First-principles data

r2SCAN meta-GGA run on NbSi2 in P6222, free-standing 1.1 nm thick (0001) film, 5 atomic layers, 300 K, current along [10-10] (remark: not checked against measurements) finished: ballistic conductance per unit width for a Fermi level shift of -0.2 eV = 7.46 G₀/nm, ballistic conductance per unit width for a Fermi level shift of -0.1 eV = 7.55 G₀/nm, ballistic conductance per unit width for a Fermi level shift of +0.1 eV = 6.62 G₀/nm, ballistic conductance per unit width for a Fermi level shift of +0.2 eV = 6.51 G₀/nm
LC-ωPBE-D3(BJ)/SMD//B3LYP-D4 run on aqueous oxidation of the Si-P bond of Si(OH)3-PH2 (a cluster model of phosphorus-doped silicon) by H2O2, 3 further explicit waters, etchant at 1 mol/L, a second alternative to the lowest path found, multistep oxidation (remark: this method missed its lab check) finished: Gibbs energy of activation at 25 °C taken as the largest increase from the reactants or any preceding minimum = 145.4 kJ/mol
r2SCAN meta-GGA run on amorphous phase of In-Ga-Zn-O with 3:1:1 cation stoichiometry, O atom (bonded to 3 In and 1 Zn; 3.16 Å from the defect) at interstitial H (charge -1; as H on metal; nearest metals Zn at 1.6 Å, In at 2.3 Å, In at 2.6 Å, Zn at 3.7 Å and Ga at 3.7 Å) (remark: not checked against measurements; a learned potential made the glass; usually not the lowest form at this charge; includes a lasting rearrangement of the glass; without the cell's charged background, about 0.2 eV higher per unit of positive charge; with the core hole its sign may differ) finished: initial-state ΔBE(O 1s) vs. the O mean in the defect-free film = 0.26 eV, defect-induced initial-state shift in the O 1s binding energy of the same atom = 0.04 eV
r2SCAN+rVV10 run on fluorinated (1̄11) facet of m-ZrO₂ carrying 18.0 F per square nanometre, reaction Zr(N2H4)2* + 4 F* → Zr vacancy + ZrF4(N2H4)2(g) at a top Zr atom (originally bonded to 6 F; already out on the surface, 6.4 Å from its lattice site), rebuilt surface geometry, in-plane cell area 1.33 nm² (remark: not checked against measurements; includes a rearrangement of the surface; the surface has many rebuilt forms, and lower ones may exist; the surface is metastable, as it has a lower form) finished: energy change on desorption of the etch product = 3.85 eV
r2SCAN meta-GGA run on amorphous In-Ga-Zn oxide (In:Ga:Zn = 10:1:1), Zn atom (bonded to 4 O; 2.82 Å from the defect) at an O vacancy holding one H (charge -1; as H on metal; the missing O was bonded to 4 In; nearest metals In at 2.0 Å, In at 2.0 Å, In at 2.5 Å, In at 2.5 Å and Zn at 3.4 Å) (remark: such values missed their lab check; a learned potential made the glass; it may ionize in a larger cell; metals trap two of the electrons, and in HSE06 such forms are almost never as stable as charge +1) finished: ⁶⁷Zn quadrupolar coupling constant C_Q = 20.2 MHz, η (EFG) = 0.77
PBEsol on HSE06 geometries run on monoclinic HfO2 in P21/c, W on Hf's site next to interstitial O, charge -1, spin 1/2, about C1 symmetry, nucleus: O with 1 W at 2.05 Å, 2 Hf at 2.06 to 2.09 Å and 1 O at 2.33 Å, 2.05 Å from the atom with the most spin (remark: the sign means little, as η is near 1) finished: ¹⁷O C_Q = 3.30 MHz
RPBE on r2SCAN geometries run on TiSi2 in Fddd, Y on Ti's site, rich limits set by the pure elements or spontaneous vacancies, ignoring other compounds (remark: not checked against measurements) finished: Y impurity formation energy in the Ti-rich limit, referenced to bulk Y = 2.03 eV, Y impurity formation energy in the Si-rich limit, referenced to bulk Y = 0.48 eV
HSE06 on r2SCAN geometries run on InGaZnO₄ (space group R3m) doped with 1.4×10²¹ cm⁻³ P on 11.1% of the Zn sites, Ga/Zn layer-ordered crystal, periodic neutral dopants on C_s sites, pristine r2SCAN cell, no SOC (remark: not checked against measurements; the host is distorted throughout the cell; another form is close in energy, and other methods may prefer it) finished: scattering potential of the dopant for conduction electrons (product of cell volume and r.m.s. matrix element, wave vector change 0.73 Å⁻¹, 1.51 eV from the band edge) = 38 eV Å³
transition-state theory on HSE06-D3(BJ)//r2SCAN+rVV10 run on GaN(0001), with OH on three in four of the top Ga atoms and H₂O on the rest, reaction O-H* + TiCl4 → O-TiCl3* + HCl (first ligand exchange), slab model with a 1.05 nm² lateral cell (remark: r2SCAN+rVV10 missed its lab check on barriers; a higher saddle may lie on the way; other bonds change too; the polar slab has an unscreened field; the saddle may be that of another motion) finished: log10 of the number of barrier crossings per second per free site from the gas at 1 Torr, 400 °C = 2.5, log10 of the surface reaction rate constant in s⁻¹, starting from the adsorbed state, at 100 °C = -6.3, log10 of the surface reaction rate constant in s⁻¹, starting from the adsorbed state, at 200 °C = -2.1, log10 of the surface reaction rate constant in s⁻¹, starting from the adsorbed state, at 300 °C = 0.7, log10 of the surface reaction rate constant in s⁻¹, starting from the adsorbed state, at 400 °C = 2.7
r2SCAN-D4//ωB97X-D3(BJ) run on gas-phase proton-transfer reaction Hf(CH₃O)₄ + CH₃CH₂OH → Hf(CH₃CH₂O)(CH₃O)₃ + CH₃OH (remark: the same calculation in ωB97M-V missed its lab check on transition metals' reaction enthalpies) finished: enthalpy of reaction at 298 K = -0.5 kJ/mol
RPBE ΔSCF on r2SCAN+rVV10 geometries run on bare Cu(100) slab, surface Cu atom (bonded to 8 Cu, and to 2 Si of the adsorbate; 0.1 Å above the adsorbate-free surface's top heavy atom) beside reacted Si2H6 (split into 2 × SiH3 (on Cu)), adsorbed at a surface density of 0.99 × 10¹⁴ per cm² (remark: its lab check passed, but had no case like this; other products may be lower) finished: Cu 2p3/2 core-level binding energy (CLBE, Fermi-level reference, aligned to one measured peak) = 933.20 eV, Cu 2p3/2 core-level shift with respect to the substrate line = 0.39 eV
TASK run on oxygen interstitial close to the amorphous Al₂O₃/amorphous InGa₃Zn₂O₈ interface, z = 0.2 Å into a-InGa₃Zn₂O₈ (z = 0 at interface 1), nearest bonded atoms 1 O at q = +2, 2 Ga and 2 Zn at q = -2 (remark: one site in one model; a metastable level in HSE06; the glass itself may hold the carrier; includes a wider rearrangement of the stack; its depth differs with its charge; the same calculation in HSE06 missed its lab check) finished: E_t − E_v (+1/-1), a-InGa₃Zn₂O₈ = 0.69 eV
HISS run on monoclinic zirconia, O interstitial, total spin moment of 0 μB in the 0 charge state and 1 μB in the -1 charge state (remark: a lower electronic state was found; one charge is never the lowest (negative U); one vibration describes it poorly; from an extrapolated curve; such values missed their lab check) finished: Huang–Rhys factor in charge state -1, starting from the geometry of charge state 0 = 140
DLPNO-CCSD(T)/CBS//B3LYP-D4 plus ωB97M-V/SMD solvation run on acid attack by aqueous H₃O⁺ on the silicon nitride model cluster SiF₃-N(SiH₃)₂ with hydrolysis of its Si–N bond, 1 M etchant, 2 more waters treated explicitly, associative channel (remark: this method missed its lab check; the change with temperature is unreliable; ωB97M-V's Si-N barriers are far below those from measured etch rates) finished: log10 of the reaction rate per bond in 1/s from the Eyring equation at 80 °C with 1 M etchant = -1.1, log10 of the reaction rate per bond in 1/s from the Eyring equation at 160 °C with 1 M etchant = -0.4
HSE06 hybrid DFT run on rock-salt magnesium oxide, Re atom occupying a Mg lattice site, q = +2, S = 3/2, near-Oh symmetry finished: integrated spin density summed over all Mg sites = 0.03 electrons, integrated spin density summed over all O sites = 0.72 electrons, integrated spin density summed over all Re sites = 2.25 electrons
G0W0@ωB97X-D3(BJ)//ωB97X-D3(BJ) run on gaseous IrOBr, name: bromooxoiridium (remark: not checked against measurements) finished: binding energy of occupied level 1 counted down from the HOMO, degenerate levels counted once = 9.7 eV, binding energy of occupied level 2 counted down from the HOMO, degenerate levels counted once = 10.4 eV, binding energy of occupied level 3 counted down from the HOMO, degenerate levels counted once = 12.1 eV, binding energy of occupied level 4 counted down from the HOMO, degenerate levels counted once = 12.9 eV, binding energy of occupied level 5 counted down from the HOMO, degenerate levels counted once = 14.9 eV, binding energy of occupied level 6 counted down from the HOMO, degenerate levels counted once = 16.2 eV
optB88-vdW//rev-vdW-DF2 run on SiHCl₃* → SiCl₃* + H* on Mo₃Si(110), Si-terminated, 3.7 N(CH₃)₂ nm⁻² precoverage, slab area 1.35 × 10⁻¹⁴ cm² per cell (remark: the same calculation in rev-vdW-DF2 missed its lab check on clean surfaces' barriers; the layer rearranges into a higher form than its reference, and a lower one may exist; the search may have missed a lower arrangement of the layer) finished: activation barrier relative to the adsorbed reactant = 0.54 eV
r2SCAN+rVV10 run on arsenic triselenide in C2/m, interstitial Ta atom finished: shortest Ta–Se bond length, q = +4 = 2.48 Å
RPBE//r2SCAN+rVV10 run on uncovered GaAs (110) crystal face, etch step F2(g) → F (on 1 As) + F (on 1 Ga) (F2 breaking its F-F bond), simulation box with 1.35 nm² in-plane area (remark: not checked against measurements) finished: reaction energy from separated reactants to product = -5.53 eV
HSE06 hybrid DFT run on α-Al2O3 in R-3c, Si on Al's site next to Zn on Al's site, charge -1, spin 1/2, about C1 symmetry, nucleus: O with 1 Si at 1.74 Å and 3 Al at 1.88 to 2.09 Å, 1.74 Å from the atom with the most spin (remark: this charge is never the stable one) finished: isotropic part of the ¹⁷O hyperfine tensor = -99.5 MHz, anisotropic part b of the ¹⁷O hyperfine interaction (A∥ = a_iso + 2b) = -7.68 MHz, spin density integrated over the atom's Voronoi cell = 0.053 electrons, s contribution to the site's PAW-sphere spin magnetisation = 0.010 electrons, PAW-sphere p spin population of the atom = 0.032 electrons
PBEsol ΔSCF on HSE06 geometries run on Si₃N₄ on (111) silicon, Si atom (bonded to 4 N at 1.71 to 1.76 Å; 3.2 Å from the defect's centre; 4.7 Å into the amorphous Si3N4 from the interface) at an N vacancy (charge +1; 3.6 Å into the amorphous Si3N4 from the interface) in a stack (remark: atoms' shifts narrowly missed their lab check; one small model of the interface; atoms move off their sites; the frozen core made Si's shifts 12% too large in test molecules; includes this model's interface dipole) finished: Si 2p CLS vs. the average BE inside defect-free Si = 3.16 eV, Si 2p core-level shift in the initial-state approximation, relative to the average for atoms inside the silicon in the absence of the defect = 1.85 eV, final-state component of the Si 2p CLS (vs. defect-free Si interior average) = 1.31 eV
harmonic transition-state theory on optB88-vdW//rev-vdW-DF2 run on elementary step Al(CH₃)₃* ⟶ Al(CH₃)₂* + CH₃* on Al₃Ta(110) (Al termination) precovered with 8.6 CH₃O/nm², slab area 1.4 × 10⁻¹⁴ cm² per cell (remark: the same calculation in rev-vdW-DF2 missed its lab check on clean surfaces' barriers; an adsorbed state may be short-lived; the layer has a lower arrangement that the search missed; the saddle has no imaginary mode on a rigid slab; the surface itself rearranges; the layer rearranges into a higher form than its reference, and a lower one may exist; getting through the layer probably has a higher barrier) finished: log₁₀ of the forward rate constant k_f (s⁻¹) at 200 °C = -13.0, log₁₀ of the forward rate constant k_f (s⁻¹) at 300 °C = -9.3, log₁₀ of the forward rate constant k_f (s⁻¹) at 400 °C = -6.7
r2SCAN meta-GGA run on diffusion of the interstitial N along the (114)[1-10] symmetric tilt grain boundary in C11b MoSi2 (remark: not checked against measurements) finished: segregation energy relative to the same defect in bulk MoSi₂ (negative = favourable) = -2.58 eV
optB86b-vdW on r2SCAN geometries run on hafnium carbide in Fm3̄m, Pd diffusing by the vacancy mechanism, occupying the Hf lattice site, associated with a missing Hf atom (remark: the same calculation in r2SCAN missed its lab check; a lower path may be missing) finished: E_a for diffusion at constant c_v = 3.38 eV
HSE06 on r2SCAN geometries run on amorphous ternary oxide containing gallium and zinc in a mole ratio of 1 to 5, Ga atom (bonded to 5 O; to 4 O without the defect; 3.83 Å from the defect) at an O vacancy with one H 2.5 Å away (charge -1; as H on metal; the missing O was bonded to 1 Ga and 3 Zn; the metals nearest to the vacant site are Ga at 1.6 Å, Zn at 1.6 Å, Zn at 1.7 Å, Zn at 2.5 Å and Ga at 3.2 Å) (remark: such values missed their lab check; a learned potential made the glass; metals trap two of the electrons, and in HSE06 such forms are almost never as stable as charge +1; the sign means little, as η is near 1) finished: ⁷¹Ga quadrupole coupling constant (C_Q) = -6.7 MHz
LAK on r2SCAN geometries run on amorphous ternary oxide containing indium and gallium in a mole ratio of 1 to 5, O atom (bonded to 1 In and 2 Ga; 3.56 Å from the defect) at an O vacancy (charge +2; the missing O was bonded to 3 Ga; nearest metals Ga at 2.1 Å, Ga at 2.4 Å, Ga at 3.0 Å, Ga at 3.1 Å and Ga at 3.6 Å) (remark: such values missed their lab check; a learned potential made the glass; includes a lasting rearrangement of the glass; the sign means little, as η is near 1) finished: oxygen-17 quadrupolar coupling C_Q = -4.47 MHz
CCSD(T)//ωB97X-D3(BJ) run on the gas-phase abstraction Pt(CH3)2(CO)2 + Cl → Pt(CH2)(CH3)(CO)2 + HCl (remark: the same calculation in ωB97M-V missed its lab check on transition metals' reaction enthalpies) finished: enthalpy of reaction at 298 K = -20.7 kJ/mol
r2SCAN meta-GGA run on metal-insulator-metal stack of monoclinic (010) HfO₂ with (001) TiN electrodes and an additional oxygen dose of 7.5 × 10¹⁴ atoms/cm², Hf atom (bonded to 7 O at 2.01 to 2.30 Å; 3.1 Å from the defect's centre; 3.1 Å into the monoclinic HfO2(010) from the electrode's outer plane) at interstitial H (2.1 Å into the monoclinic HfO2(010) from the electrode's outer plane) in a stack (remark: one small model of the interface) finished: topological (Bader) charge of Hf in the ground state = 2.71 e, core-hole-induced increase in on-site electron occupation for bands within about 1 eV of E_F = 0.15
transition-state theory with Eckart tunneling on r2SCAN-D4//ωB97X-D3(BJ) run on gas-phase ligand exchange RhCl3 + Si(CH3)3(N(CH3)2) → Rh(N(CH3)2)Cl2 + SiCl(CH3)3 (remark: not checked against measurements; in ωB97M-V at 300 °C it's limited by collisions, so only an upper bound; a ground state's spin is unsure; needs a change of spin, so may be far slower; overstated, as the saddle lies below the reactants) finished: log10 of the HPL rate coefficient (cm³ molecule⁻¹ s⁻¹) on the singlet PES at 100 °C = -9.6, log10 of the HPL rate coefficient (cm³ molecule⁻¹ s⁻¹) on the singlet PES at 200 °C = -9.5, log10 of the HPL rate coefficient (cm³ molecule⁻¹ s⁻¹) on the singlet PES at 300 °C = -9.6, log10 of the HPL rate coefficient (cm³ molecule⁻¹ s⁻¹) on the singlet PES at 400 °C = -10.0
HSE06 hybrid DFT run on zinc-blende gallium phosphide in F4̄3m, Zn atom occupying a Ga lattice site complexed with a N atom occupying a P lattice site, ground-state configuration in each charge state (remark: not checked against measurements) finished: relaxation volume at charge -1, Fermi level at the top of the valence band = -22.3 Å^3, V_rel (q = -1, E_F = CBM) = -19.2 Å^3, gradient of formation energy against tensile biaxial strain, (001) plane, charge -1, p-type limit (E_F at VBM) = 140 meV/%, strain derivative of the defect formation energy for uniaxial stress along [110] (tensile strain positive), charge state -1, E_F at the VBM, minimum over defect orientations = 64 meV/%, max ∂E_form/∂ε for [110] uniaxial stress, tension positive, maximum taken over orientations, charge state q = -1, ε_F = VBM = 73 meV/%
PBEsol ΔSCF on r2SCAN+rVV10 geometries run on θ-TaN(0001), with a full layer of NH in the places of the next N, surface N atom (bonded to 3 Ta, and to Mo of the adsorbate; 0.1 Å above the adsorbate-free surface's top heavy atom) beside the adsorbed product of the step N-H* + MoO2Cl2 → N-MoO2Cl* + HCl, adsorbed at a surface density of 1.12 × 10¹⁴ per cm² (remark: its lab check passed, but had no case like this; an idealized termination; the program warned about the relaxation's electronic state; the slab is probably too thin, so it may be 0.4 eV off; the product may have lower forms) finished: N 1s core-level binding energy (CLBE, Fermi-level reference, aligned to one measured peak) = 396.90 eV, N 1s core-level shift with respect to the substrate line = -1.32 eV
HISS run on h-boron nitride in P6₃/mmc, interstitial H atom, total spin moment of 0 μB in the +1 charge state and 1 μB in the 0 charge state (remark: one charge is never the lowest (negative U); such values missed their lab check) finished: Franck–Condon relaxation energy in charge state +1 after a vertical transition from charge state 0 = 3.61 eV, Huang–Rhys factor in charge state +1, starting from the geometry of charge state 0 = 17, energy of the effective phonon mode at charge +1, 1D configuration coordinate for the +1/0 transition = 210 meV, Franck–Condon relaxation energy in charge state 0 after a vertical transition from charge state +1 = 1.44 eV, Huang–Rhys factor in charge state 0, starting from the geometry of charge state +1 = 20, energy of the effective phonon mode at charge 0, 1D configuration coordinate for the +1/0 transition = 69 meV